Simulation summary

1. Fe2 Ge1 O5 (space group I4₁/amd): DFT (r2SCAN) theoretical density 4.57 g/cm^3, decomposition energy (negative if stable) 110 meV atom⁻¹, atomization energy per atom 5.05 eV atom⁻¹
2. Ba1 Pd1 S3 (space group P6₃/mmc): optB86b-vdW theoretical density 5.00 g/cm^3, decomposition energy (negative if stable) 86 meV atom⁻¹
3. Ga1 H3 Na1 (space group P2₁/c): DFT (r2SCAN) theoretical density 2.24 g/cm^3, atomization energy per atom 2.36 eV atom⁻¹
4. B4 Ir5 Mg1 (space group Cmmm): DFT (r2SCAN) theoretical density 13.63 g/cm^3, atomization energy per atom 6.39 eV atom⁻¹, N(E_F) 0.243 per eV per atom